Simulation summary

free-standing 2H-MoS2 monolayer with P at the Mo site was studied in rev-vdW-DF2 (remark: not checked against measurements), where its formation energy when neutral (from black P and bcc Mo) equals 5.17 eV.

Within DFT-PBEsol, the band of the O-H stretch of hydrogen-bonded OH bonded to Ga (one mode per cell) at the reacting site after the step O-H* + O-AlMe2* → (O)2AlMe* + CH4 (earlier: AlMe3 monomer binds at O-H and loses Me as CH4) on amorphous InGaZnO4 surface with 6.9 OH groups per nm² (supercell cross-section 1.2 nm²) (remark: not checked against measurements; one small patch, and a learned potential made the glass; another conformer than in r2SCAN+rVV10; the product may have lower forms) is found to have an IR intensity per cell with the field normal to the surface of 0.2 km/mol.

gaseous Mg(EtCp)F⁻ (doublet, anion of: (ethylcyclopentadienyl)fluoromagnesium) was studied in ωB97X-D3(BJ), where its net atomic charge of magnesium in the Hirshfeld scheme equals 0.09 e, its EtCp ligand charge (Hirshfeld) equals -0.62 e, its net atomic charge of fluorine in the Hirshfeld scheme equals -0.47 e, its Hirshfeld ρ_s(Mg) equals 0.80, its Hirshfeld spin population on the ethylcyclopentadienyl ligand equals 0.16 and its Hirshfeld ρ_s(F) equals 0.04.

Within r2SCAN+rVV10 on rev-vdW-DF2 geometries, an ordered monolayer of the carboxylic acid C13H10O2 (R-COOH → RCOO* + H*, R = biphenyl-4-yl, H* on a surface anion) on HfO2(001) (monoclinic, clean surface) (remark: not checked against measurements; the surface may rebuild to a lower form; a small difference, which magnifies errors; at one density or more, includes a rearrangement of the surface) is found to have a differential reaction energy per molecule from 2.53 to 3.79 molecules/nm² (negative = favorable) of -3.1 eV.

Gold hopping between interstitial positions in BN (boron nitride) (space group F-43m) (path: the lowest for long-range travel, charge +1) was studied in DFT-HSE06 (remark: not checked against measurements), where its lowest eigenvalue of the saddle-point elastic dipole tensor relative to the orientation-averaged ground state (positive for lattice expansion) equals -22.7 eV, its intermediate principal component of the activation elastic dipole, saddle point minus orientation-averaged ground state (positive if it expands the crystal) equals 7.6 eV and its highest principal value of the activation elastic dipole tensor (saddle point minus orientation-averaged ground state, positive for expansion) equals 34.5 eV.

An O atom (bonded to 2 In and 1 Ga; 2.84 Å from the defect) at interstitial H (charge -1; as a hydroxyl; nearest metals Ga at 2.5 Å, In at 2.6 Å, In at 2.7 Å, Ga at 2.8 Å and In at 3.5 Å) in a-InGaO (In:Ga = 2:1) was studied in DFT-r2SCAN (remark: such values missed their lab check; a learned potential made the glass; it may ionize in a larger cell; metals trap two of the electrons, and in HSE06 such forms are almost never as stable as charge +1), where its C_Q(¹⁷O) equals 5.00 MHz and its quadrupolar asymmetry parameter η_Q equals 0.75.

Within ωB97M-V/SMD//B3LYP-D4 with 12 explicit outer waters, aqueous [Fe(C5H7O2)2(H2O)2]⁺ (octahedral, sextet, ligand bound by 4 carbonyl O; ligand, in any protonation state: acetylacetonate) is found to have a total outer-water charge (IAO) of 0.15 e.

Within DFT-r2SCAN, LiF (space group Fm-3m) (in tension along [111], other stresses relaxed) (remark: past the first instability in r2SCAN) is found to have a true stress at 32.5% elongation of 34.4 GPa, a true stress at 35% elongation of 35.6 GPa, a true stress at 37.5% elongation of 36.5 GPa, a true stress at 40% elongation of 37.2 GPa, a true stress at 42.5% elongation of 37.8 GPa and a true stress at 45% elongation of 38.1 GPa.

One triplet O2 molecule in GeSe2 glass was studied in transition-state theory on rev-vdW-DF2 on r2SCAN+rVV10 geometries (remark: not checked against measurements; a learned potential made the glass; the search can miss sites where the gas takes an electron or reacts; uncertain by an order of magnitude or more; a real film may be far more permeable; in some cells the top is approximate, as no saddle converged), where its lg P at 25 °C (permeability P in mol/(m·s·Pa), dilute permeant, median over 5 cells) equals -22.5, its lg P at 200 °C (permeability P in mol/(m·s·Pa), dilute permeant, median over 5 cells) equals -19.6 and its lg P at 400 °C (permeability P in mol/(m·s·Pa), dilute permeant, median over 5 cells) equals -18.0.

Within optB88-vdW//rev-vdW-DF2, the reaction MoCp2Cl2* → MoCpCl2* + (Cp)* on Mo(110) precovered with 14.3 Al per nm² (cell cross-section 1.75 nm^2) (remark: the same calculation in rev-vdW-DF2 missed its lab check on clean surfaces' barriers; the clean surface's value is doubtful; the clean surface was searched harder than the layer; only an estimate, as no saddle converged; it binds differently on the clean surface) is found to have a change in apparent activation energy relative to the clean surface, both measured from the gas phase of 2.32 eV.

(0001) cleavage with H occupying interstitial sites on the fracture plane in Ru (ruthenium) (space group P63/mmc) (Γ_H = 7.9 nm⁻² (1 per 2 primitive 2D cells), cell charge q = 0, cleaved between atomic planes spaced by 2.13 Å) was studied in PBEsol on rescaled r2SCAN geometries, where its segregation energy per H atom from the bulk to the relaxed fracture surface (negative for an embrittler) equals -0.94 eV and its relative change in relaxed work of separation with respect to the pure crystal equals -19.5 %.

Within r2SCAN ΔSCF on r2SCAN+rVV10 geometries, a Cl atom (in Cl4Mo; bonded to Mo, and to Ir of the surface; Cl-Mo 2.81 Å, Cl-surface Ir 2.40 Å) of reacted MoCl5 (split into Cl4Mo (on Ir and O) and Cl (on Ir)) on Ir(111)-(2×2) with 0.25 ML of O in fcc sites (adsorbed at an areal density of 0.98/nm²) (remark: its lab check passed, but had no case like this; other products may be lower) is found to have a BE(Cl 2p3/2) relative to the Fermi edge with single-line experimental calibration of 197.49 eV.

Within PBE0-D4//rev-vdW-DF2, gaseous GaC7H10N in the saturated vapor over solid Ga2(C5H4N)2(Me)4 (C5H4N has SMILES [c-]1ccccn1) (molecular crystal, space group C2/c, 4 formula units per primitive cell, an ordered model of a disordered crystal) (remark: the same calculation in rev-vdW-DF2 missed its lab check on differences between like compounds; melting and decomposition are ignored; this method overstates metal-organics' vapor pressures, on average over tenfold) is found to have a mole fraction x at the 1 Torr vapor-pressure temperature of 7.1e-06.

Within DFT-r2SCAN, an In atom (bonded to 6 O; to 5 O without the defect; 2.98 Å from the defect) at interstitial H (charge +1; as a hydroxyl; nearest metals Ga at 2.4 Å, Zn at 2.6 Å, In at 3.0 Å, Ga at 3.1 Å and Zn at 3.3 Å) in amorphous indium gallium zinc oxide with an atomic ratio of In:Ga:Zn = 1:3:2 (remark: such values missed their lab check, which had only other elements; a learned potential made the glass) is found to have a C_Q (e²qQ/h) of ¹¹⁵In of -316 MHz and a quadrupolar asymmetry parameter η_Q of 0.67.

the reaction CCC* → C2* + C* on Al-terminated D023-ZrAl3(110) was studied in r2SCAN+rVV10//rev-vdW-DF2 (remark: the same calculation in rev-vdW-DF2 missed its lab check; the surface itself rearranges), where its forward activation barrier from the adsorbed reactant equals 2.41 eV.

Within DD-PBE0 on HSE06 geometries, the point defect Pd(C) in diamond (carbon) (charge +1, spin 1/2, about C3v symmetry, nucleus: C with 4 C at 1.52 to 1.55 Å, 2.25 Å from the atom with the most spin, mean of 3 alike) is found to have an A_iso(¹³C) of 36.8 MHz, a ¹³C anisotropic hyperfine parameter b (A∥ = a + 2b) of 4.25 MHz and a ∫(ρ↑ − ρ↓) dV over the atom's Voronoi cell of 0.035 electrons.

gaseous GeMe(NH2)3 (name: triamino(methyl)germane) was studied in binary-encounter-Bethe (BEB) theory on Hartree-Fock orbitals with an ωB97M-V threshold (remark: this method missed its lab check), where its peak electron-impact total ionization cross section (TICS) equals 13.7 Å².

Within DFT-r2SCAN, an In atom (bonded to 6 O; 3.40 Å from the defect) at an O vacancy with one H 4.2 Å away (charge -1; as H on metal; the missing O was bonded to 1 In and 2 Ga; the metals nearest to the vacant site are Zn at 1.7 Å, In at 1.8 Å, In at 2.3 Å, In at 2.4 Å and Ga at 3.5 Å) in amorphous indium gallium zinc oxide with an atomic ratio of In:Ga:Zn = 4:1:1 (remark: not checked against measurements; a learned potential made the glass; metals trap two of the electrons, and in HSE06 such forms are almost never as stable as charge +1; without the cell's charged background, about 0.2 eV higher per unit of positive charge; with the core hole its sign may differ) is found to have an initial-state ΔBE(In 1s) vs. the In mean in the defect-free film of -0.12 eV and an initial-state In 1s core-level binding energy shift relative to the same atom in the defect-free structure of -0.05 eV.

Within r2SCAN+rVV10 on r2SCAN geometries, Au interstitial in a-HfSiO4 (q = +2, midgap Fermi level, mean over the most stable site in each supercell) (remark: not checked against measurements; a learned potential made the glass) is found to have a dissolution energy relative to bulk Au of 3.58 eV and a solution energy relative to a free gold atom of -0.24 eV.

NbI5 adsorbed on Si-terminated NbSi2(10-12) precovered with 7.8 Cl per nm² (1.53 nm² cell) was studied in RPBE//rev-vdW-DF2 (remark: the same calculation in rev-vdW-DF2 missed its lab check on clean surfaces; the surface itself rearranges; the layer rearranges into a lower form than its reference; an adsorbed state may be short-lived; it may split as it lands; the layer has a lower arrangement that the search missed; it binds differently on the clean surface), where its change in adsorption energy relative to the clean surface (positive = weaker binding) equals 1.93 eV.

InGaZnO4 in the R3m structure with 25% Pb occupancy of the Zn positions (dopant density 3.1×10²¹ cm⁻³) (Ga and Zn ordered into separate layers, periodic C_1h impurity centers in the neutral charge state, lattice vectors from r2SCAN before doping, SOC off) was studied in TASK on r2SCAN geometries (remark: not checked against measurements; the host is distorted throughout the cell), where its calculated mean position of the Pb s gap level above E_VBM equals 1.63 eV, its calculated bottom of the Pb s level in the gap, above the valence band edge equals 1.01 eV, its calculated Pb s in-gap band maximum above the valence-band maximum equals 1.82 eV, its degree of filling of the Pb s level within the gap equals 100 % and its Pb site projection of the Pb s impurity level in the gap equals 30 %.

The point defect Zn(Sn) in rutile tin dioxide (charge +2, spin 2, about C2v symmetry, nucleus: Zn with 4 O at 1.93 to 2.08 Å, part of the defect, 2.33 Å from the atom with the most spin) was studied in DD-PBE0 on HSE06 geometries (remark: a lower, rearranged state exists), where its C_Q(⁶⁷Zn) equals -26.5 MHz and its ∫(ρ↑ − ρ↓) dV over the atom's Voronoi cell equals 0.007 electrons.

Within ωB97X-D3(BJ), the transition state of the gas-phase ligand exchange Sn(N(CH3)2)4 + SiH2Cl2 → Sn(N(CH3)2)3Cl + SiH2ClN(CH3)2 (singlet PES) is found to have a length of the Sn-N bond being cleaved of 2.18 Å, a Mayer bond order of the scissile tin–nitrogen bond of 0.51, a length of the Si-Cl bond being cleaved of 2.31 Å, a Mayer bond order of the scissile silicon–chlorine bond of 0.69, a r(Sn–Cl) for the bond being formed of 2.73 Å and a Mayer bond index for the forming Sn-Cl bond of 0.41.

Within DFT-HSE06, N on C's site with added H near the interface of nitrided SiO2 on the polar faces of 4H-SiC (d = 1.4 Å into 4H-SiC, interface 1, 4H-SiC (0001) (Si face)/nitrided SiO2) (remark: one site in one model; its depth differs with its charge; this method missed its lab check) is found to have a +2/0 trap level above the valence band edge of 4H-SiC of 2.13 eV.